W on Al sites at the coincidence-matched bcc Ta(110)/NiAl(110) interface (Γ = 1/0.70 atoms/nm², 2:3 interface supercell, twisted by 0°, Ta lattice strained 0.1% and 0.1%) was studied in r2SCAN (remark: this method missed its lab check; an idealized interface, with no sites tried inside the Ta; the conductor would break within itself first), where its ΔW_sep per solute atom (Rice-Wang), solute on the NiAl fracture surface, negative for embrittlement equals 0.12 eV and its areal change in work of separation caused by the solute (negative if embrittling), solute on the NiAl fracture surface equals 0.03 J/m^2.

Within r2SCAN, tungsten at the coincidence-lattice interface between the (111) face of Cu and the (0001) face of Ti (Γ = 1/0.66 atoms/nm², 4:3 interface supercell, twisted by 30°, Ti lattice strained -0.6% and -0.6%) (remark: this method missed its lab check; an idealized interface, with no sites tried inside the Ti; the conductor would break within itself first) is found to have a Rice-Wang change in work of separation per solute atom, solute on the Ti fracture surface (negative if embrittling) of 1.38 eV and a change in work of separation per unit area (solute on the Ti fracture surface) of 0.33 J/m^2.

interstitial F at the coincidence interface of Al-terminated θ-CuAl2(001) with Ti(0001) (Γ = 1/1.08 atoms/nm², 3:15 interface supercell, twisted by 15°, Ti lattice strained 0.1% and -3.6%) was studied in RPBE (remark: the same calculation in r2SCAN missed its lab check; an idealized interface, with no sites tried inside the Ti; the partner has distorted; may depend strongly on the coverage; the interface was relaxed in a higher electronic state; the conductor would break within itself first; the fracture surfaces are metastable), where its ΔW_sep per solute atom (Rice-Wang), solute on the CuAl2 fracture surface, negative for embrittlement equals -1.09 eV.

Within RPBE, H segregant at the O-terminated Rh(111)/SiO2(0001) coincidence interface (SiO2 as α-quartz) (Γ = 1/0.81 atoms/nm², 13:4 interface supercell, twisted by 13.9°, SiO2 lattice strained -1.5% and -1.5%) (remark: the same calculation in r2SCAN missed its lab check; an idealized interface, with no sites tried inside the SiO2; the fracture surfaces are metastable; the bare oxygen-rich face may have a lower form) is found to have a Rice-Wang change in work of separation per solute atom, solute on the Rh fracture surface (negative if embrittling) of -0.08 eV.

Within PBEsol, interstitial C at the Al-terminated θ-CuAl2(001)/Ta-terminated WC-type TaN(0001) coincidence interface (Γ = 1/1.08 atoms/nm², 3:15 interface supercell, twisted by 15°, TaN lattice strained 0.1% and -3.7%) (remark: the same calculation in r2SCAN missed its lab check; an idealized interface, with no sites tried inside the TaN; the fracture surfaces are metastable; may depend strongly on the coverage; the conductor would break within itself first) is found to have a ΔW_sep per solute atom (Rice-Wang), solute on the CuAl2 fracture surface, negative for embrittlement of -0.25 eV.

Ru substituting for Co at the coincidence interface of B20 CoSi(001) with Ti-terminated TiN(111) (one solute atom per 1.15 nm², matched at 6:15 surface cells, rotated by 0°, TiN strained by 1.5% and -2.4%) was studied in PBEsol (remark: the same calculation in r2SCAN missed its lab check; an idealized interface, with no sites tried inside the TiN; the interface was relaxed in a higher electronic state; the conductor would break within itself first), where its ΔW_sep per solute atom (Rice-Wang), solute on the TiN fracture surface, negative for embrittlement equals 2.40 eV.

Within RPBE, Ge at the coincidence interface of Cu(111) with Ta-terminated trigonal Ta2N(0001) (one solute atom per 0.72 nm², matched at 13:9 surface cells, rotated by 13.9°, Ta2N strained by -1.2% and -1.2%) (remark: the same calculation in r2SCAN missed its lab check; an idealized interface, with no sites tried inside the Ta2N; the conductor would break within itself first) is found to have a Rice-Wang change in work of separation per solute atom, solute on the Cu fracture surface (negative if embrittling) of -0.34 eV.

Ag in place of Al at the Σ = 5 (310) symmetric tilt grain boundary (tilt axis [001]) in θ-CuAl2 (one solute per 0.91 nm² of boundary area) was studied in PBEsol (remark: not checked against measurements), where its ΔW_sep per solute atom (Rice-Wang), solute at the most stable site of either fracture surface, negative for embrittlement equals -0.07 eV.

Within RPBE, substitutional Co on Si sites at the (113) twin boundary of C54-TiSi2 (1 solute atom per 0.72 nm², axes chosen with a < b < c) (remark: not checked against measurements; the fracture surfaces are metastable; a lower, rearranged form isn't counted; may depend strongly on the coverage) is found to have a Rice-Wang strengthening energy per solute atom (positive = strengthening, negative = embrittling), solute left at its as-cleaved site of 0.85 eV.

Ti at the coincidence interface of Rh(111) with two sheets of graphene (one solute atom per 0.81 nm², matched at 13:16 surface cells, rotated by 13.9°, graphene strained by -1.6% and -1.6%) was studied in RPBE+D4 (remark: the same calculation in r2SCAN missed its lab check; an idealized interface, with no sites tried inside the graphene; its dispersion energy is unsure; its electronic state is unsure), where its Rice-Wang change in work of separation per solute atom, solute on the Rh fracture surface (negative if embrittling) equals 0.04 eV.

Rh at the Σ11 (332)[1-10] symmetric tilt grain boundary in bcc Mo (one solute per 0.93 nm² of boundary area) was studied in r2SCAN (remark: only its sign was checked against measurements), where its ΔW_sep per solute atom (Rice-Wang), solute at the most stable site of either fracture surface, negative for embrittlement equals 0.36 eV and its ΔW_sep (solute at its lowest-energy fracture-surface site) equals 0.06 J/m^2.

Mn substituting for Ni at the Σ7 (321)[-111] symmetric tilt grain boundary in CsCl-type NiAl (one solute atom per 0.92 nm²) was studied in RPBE (remark: not checked against measurements), where its Rice-Wang strengthening energy per solute atom (positive = strengthening, negative = embrittling), solute left at its as-cleaved site equals 0.11 eV.

Within r2SCAN, Al on the Ni site at the CSL interface between Si-terminated NiSi2(111) and Ta-terminated TaN(0001) in the WC structure (Γ = 1/0.88 atoms/nm², 7:12 interface supercell, twisted by 10.9°, TaN lattice strained -1% and -1%) (remark: this method missed its lab check; an idealized interface, with no sites tried inside the TaN; the host has moments that may be an artifact; the conductor would break within itself first) is found to have a ΔW_sep per solute atom (Rice-Wang), solute on the NiSi2 fracture surface, negative for embrittlement of 0.37 eV and an areal change in work of separation caused by the solute (negative if embrittling), solute on the NiSi2 fracture surface of 0.07 J/m^2.

cobalt at the coincidence-lattice interface of iridium (111) with the (0001) face of β-phase Si3N4 (Γ = 1/1.60 atoms/nm², 25:3 interface supercell, twisted by 30°, Si3N4 lattice strained 3.2% and 3.2%) was studied in PBEsol (remark: the same calculation in r2SCAN missed its lab check; an idealized interface, with no sites tried inside the Si3N4; the fracture surfaces are metastable; includes a transfer of charge that parted faces wouldn't have), where its ΔW_sep per solute atom (Rice-Wang), solute on the Si3N4 fracture surface, negative for embrittlement equals 1.32 eV.

Within PBEsol, S at the coincidence interface of Ir(111) with N-terminated WC-type TaN(0001) (one solute atom per 1.02 nm², matched at 16:13 surface cells, rotated by 13.9°, TaN strained by 2.7% and 2.7%) (remark: the same calculation in r2SCAN missed its lab check; an idealized interface, with no sites tried inside the TaN; the fracture surfaces are metastable) is found to have a Rice-Wang change in work of separation per solute atom, solute on the Ir fracture surface (negative if embrittling) of -2.32 eV.

Rh-site Zn at the [1-10] symmetric tilt Σ3 (112) grain boundary in CsCl-type RhAl (one solute per 0.87 nm² of boundary area) was studied in r2SCAN (remark: not checked against measurements), where its ΔW_sep per solute atom (Rice-Wang), solute at the most stable site of either fracture surface, negative for embrittlement equals -1.23 eV, its ΔW_sep (solute at its lowest-energy fracture-surface site) equals -0.23 J/m^2 and its segregation energy at the free surface for the solute in its preferred site on either fracture surface, zero at a substitutional site in bulk RhAl (negative = segregates) equals -2.32 eV.